r²SCAN+U shifted to the HSE06 gap run on Cs2NiU3O12 (R-3m, no. 166) finished: refractive index at 589 nm (E ⊥ c) = 2.41, refractive index n in the crystallographic c direction at λ = 589 nm = 2.72
r²SCAN+rVV10 shifted to the HSE06 gap run on BaTcO4Br (C2/m) finished: real part of the refractive index for E ∥ b at 589 nm = 2.00, refractive index approximately perpendicular to (001) at a wavelength of 589 nm = 2.04, RI at 589 nm (vibration direction 3° from a) = 2.10
r²SCAN+U shifted to the HSE06 gap run on Cr2UVO8 (Cmmm, no. 65) finished: a-axis refractive index at 589 nm = 2.92, real part of the refractive index for E ∥ b at 589 nm = 2.49, refractive index n in the crystallographic c direction at λ = 589 nm = 2.70
r²SCAN shifted to the HSE06 gap run on YAgSnS3 (Pnma, no. 62) finished: a-axis refractive index at 589 nm = 3.00, real part of the refractive index for E ∥ b at 589 nm = 3.34, refractive index n in the crystallographic c direction at λ = 589 nm = 3.62
r²SCAN shifted to the HSE06 gap run on Mg3(BO3)2 (magnesium orthoborate) (R-3c, no. 167) finished: refractive index at 589 nm (E ⊥ c) = 1.70, refractive index n in the crystallographic c direction at λ = 589 nm = 1.63; vs measured: Mg3(BO3)2 (kotoite): refractive index = 1.653 (at 589 nm, single value for biaxial crystal)
r²SCAN+U shifted to the HSE06 gap run on Sr3Ti2VO8 (P-3m1) finished: refractive index at 589 nm (E ⊥ c) = 2.21, refractive index n in the crystallographic c direction at λ = 589 nm = 2.25
r²SCAN shifted to the HSE06 gap run on NaAg2IrCl6 (R-3, no. 148) finished: refractive index at 589 nm (E ⊥ c) = 2.03, refractive index n in the crystallographic c direction at λ = 589 nm = 1.93
r²SCAN+rVV10 shifted to the HSE06 gap run on Ga2SiTe (I-42d, no. 122) finished: refractive index at 589 nm (E ⊥ c) = 4.21, refractive index n in the crystallographic c direction at λ = 589 nm = 4.19